## non-crystalline Al₂O₃ with 7.2 surface OH groups per square nanometer, reaction O-H* + MoF6 → O-MoF5* + HF at a full inhibitor layer of (dimethylamino)trimethylsilane (bound by SiMe3(NMe2) + H* → SiC3H9* + C2H7N; 2.7 per nm²), less one molecule per cell,, surface cell area 1.11 nm²
r²SCAN+rVV10 results
remark: not checked against measurements; one patch of a glass that a learned potential made; the slab has a lower form
transition-state energy (relative to the separated reactants): -0.38 eV
activation barrier (from the adsorbed state): 0.66 eV
shift of the transition-state energy by the inhibitor (inhibited less uninhibited surface, each at its best site): 0.87 eV
reaction energy (from the separated reactants to the adsorbed products): -1.52 eV
reaction energy (from the separated reactants to the separated products): -1.13 eV

## a-Si₃N₄ surface bearing 4.3 NH₂ groups and 4.3 NH groups per nm², reaction Ru(tmm)(CO)3 → Ru(tmm)(CO)2* + CO (Ru(tmm)(CO)3 = tricarbonyl(trimethylenemethane)ruthenium) at a full inhibitor layer of butylamine (bound by BuNH2 → C4H11N*; 1.7 per nm²), surface cell area 1.16 nm²
rev-vdW-DF2//r²SCAN+rVV10 results
remark: not checked against measurements; an unconfirmed saddle; its edge-sharing tetrahedra may be unusually reactive; one patch of a glass that a learned potential made; the reference layer relaxed to a lower form; the slab has a lower form
transition-state energy (relative to the separated reactants): 1.19 eV
activation barrier (from the adsorbed state): 1.87 eV
shift of the transition-state energy by the inhibitor (inhibited less uninhibited surface, each at its best site): 0.21 eV

## clean Ru(0001), reaction Ru(cymene)(chd) → C16H21Ru* + H* (by C-H scission; Ru(cymene)(chd) = (1,3-cyclohexadiene)(p-cymene)ruthenium) at a full inhibitor layer of acetic acid (bound by AcOH → C2H3O2* + ½ H2; 7.6 per nm²), surface cell area 1.57 nm²
r²SCAN+rVV10 results
remark: not checked against measurements; from a constrained structure, not a true saddle; the inhibitors move aside, over an unknown barrier
transition-state energy (relative to the separated reactants): 3.97 eV
activation barrier (from the adsorbed state): 4.55 eV
shift of the transition-state energy by the inhibitor (inhibited less uninhibited surface, each at its best site): 6.34 eV

## clean W(110), reaction [C2H3O2]* + MoCp2H2 → H* + [C2H3O2]MoH(C5H5)2* (MoCp2H2 = bis(cyclopentadienyl)dihydridomolybdenum) at a full inhibitor layer of acetic acid (bound by AcOH → C2H3O2* + ½ H2; 7.4 per nm²), less one molecule per cell,, surface cell area 1.48 nm²
r²SCAN+rVV10 results
remark: not checked against measurements; from a constrained structure, not a true saddle
transition-state energy (relative to the separated reactants): 7.48 eV
activation barrier (from the adsorbed state): 7.92 eV

## TiN (100), bare, reaction [C4H9S]* + MoF6 → F* + [C4H9S]MoF5* at a full inhibitor layer of butanethiol (bound by BuSH → C4H9S* + ½ H2; 5.6 per nm²), surface cell area 1.78 nm²
optB88-vdW//r²SCAN+rVV10 results
remark: not checked against measurements; from a constrained structure, not a true saddle; the reference layer relaxed to a lower form; the top may be a constrained point on the way into the layer
transition-state energy (relative to the separated reactants): 0.91 eV

## non-crystalline SiO₂ with 4.1 surface OH groups per square nanometer, reaction [C6H4N3]* + Ru(EtCp)2 → EtCp* + [C6H4N3]Ru(EtCp) (Ru(EtCp)2 = bis(ethylcyclopentadienyl)ruthenium) at a full inhibitor layer of benzotriazole (bound by benzotriazole + OH* → C6H4N3* + H2O; 2.1 per nm²), surface cell area 1.45 nm²
rev-vdW-DF2//r²SCAN+rVV10 results
remark: not checked against measurements; a higher saddle may lie on the way; from a constrained structure, not a true saddle; one patch of a glass that a learned potential made; the slab has a lower form
transition-state energy (relative to the separated reactants): 3.39 eV
activation barrier (from the adsorbed state): 4.35 eV

## non-crystalline HfO₂ with 6.7 surface OH groups per square nanometer, reaction [C5H7O2]* + Hf(MeCp)2Me(OMe) → Me* + [C5H7O2]Hf(MeCp)2(OMe)* (Hf(MeCp)2Me(OMe) = methoxo(methyl)bis(methylcyclopentadienyl)hafnium) at a full inhibitor layer of acetylacetone (enol) (bound by Hacac + OH* → C5H7O2* + H2O; 3.3 per nm²), less one molecule per cell,, surface cell area 1.19 nm²
optB88-vdW//r²SCAN+rVV10 results
remark: not checked against measurements; one patch of a glass that a learned potential made
transition-state energy (relative to the separated reactants): 1.33 eV
activation barrier (from the adsorbed state): 2.45 eV

## porous organosilicate glass (SiCOH) with two methyl groups to three Si (modelled as Si27C18O45H54), reaction Si-O + H2 → Si-H + H-O of one molecule with one Si-O bond, mean over 3 typical bonds
rev-vdW-DF2 on r²SCAN+rVV10 geometries results
remark: barely checked against measurements; the glass is a bond-switching model; probably about 0.2 eV too low, to judge by coupled cluster on molecules
transition-state energy (relative to the free gas and the empty glass): 2.63 eV
activation barrier (from the molecule's lowest state beside the bond): 2.72 eV

## hydroxylated monoclinic ZrO₂(1̄11) with 4.5 bridging OH nm⁻², reaction O-H* + Ru(tmm)(CO)3 → O-Ru(CO)3(tmm·H)* (Ru(tmm)(CO)3 = tricarbonyl(trimethylenemethane)ruthenium) at a full inhibitor layer of butylphosphonic acid (bound by BuPO3H2 + OH* → PC4H10O3* + H2O; 4.5 per nm²), surface cell area 1.33 nm²
r²SCAN+rVV10 results
remark: not checked against measurements; a structure isn't fully relaxed; from a constrained structure, not a true saddle; other bonds change too; the reference layer relaxed to a lower form
transition-state energy (relative to the separated reactants): 6.62 eV
activation barrier (from the adsorbed state): 7.23 eV
shift of the transition-state energy by the inhibitor (inhibited less uninhibited surface, each at its best site): 6.40 eV

## clean Pt(111), reaction Hf(NMe2)4 → C8H23HfN4* + H* (by C-H scission; Hf(NMe2)4 = tetrakis(dimethylamido)hafnium) at a full inhibitor layer of acetylacetone (enol) (bound by Hacac → C5H7O2* + ½ H2; 2.4 per nm²), surface cell area 1.67 nm²
rev-vdW-DF2//r²SCAN+rVV10 results
remark: not checked against measurements
transition-state energy (relative to the separated reactants): -0.07 eV
activation barrier (from the adsorbed state): 0.62 eV
shift of the transition-state energy by the inhibitor (inhibited less uninhibited surface, each at its best site): 2.70 eV
reaction energy (from the separated reactants to the adsorbed products): -0.71 eV

## clean Cu(111), reaction [C2HN3]H* + RuO4 → [C2HN3]ORuO2(OH)* at a full inhibitor layer of 1,2,4-triazole (bound by triazole → C2H2N3* + ½ H2; 5.4 per nm²), surface cell area 1.48 nm²
rev-vdW-DF2//r²SCAN+rVV10 results
remark: not checked against measurements; from a constrained structure, not a true saddle
transition-state energy (relative to the separated reactants): 0.91 eV
activation barrier (from the adsorbed state): 1.32 eV

## amorphous MoO₃ with an OH density of 4.1 nm⁻², as a model of native Mo oxide, reaction O-H* + Hf(NMe2)4 → O-Hf(NMe2)3* + HNMe2 (Hf(NMe2)4 = tetrakis(dimethylamido)hafnium) at a full inhibitor layer of (dimethylamino)trimethylsilane (bound by SiMe3(NMe2) + H* → SiC3H9* + C2H7N; 2.7 per nm²), less one molecule per cell,, surface cell area 1.46 nm²
HSE06-D3(BJ)//r²SCAN+rVV10 results
remark: not checked against measurements; from a constrained structure, not a true saddle; its electronic state is in doubt; one patch of a glass that a learned potential made; the true top may be higher
transition-state energy (relative to the separated reactants): -0.74 eV
activation barrier (from the adsorbed state): 0.51 eV